First-principles data

crystal; space group; functional; sunlight absorbed by an opaque piece [%]; daylight through a 10 nm film [%]; width of hyperbolic range [eV]; mean interband ε2 from 800 to 2500 nm
MgRhPt2B; P4/mmm; r2SCAN; 41; 15; 0.00; 35